DFT results

According to r2SCAN+U+rVV10, MnTi₃Cl₈ in No. 164 has a calculated density of 2.90 g cm⁻³ and a formation energy ΔE_cp relative to the most competing phases of 3 meV/atom.

According to r²SCAN, Pt₂HfO₆ in No. 31 has a magnetization M of 0.00 μB/atom.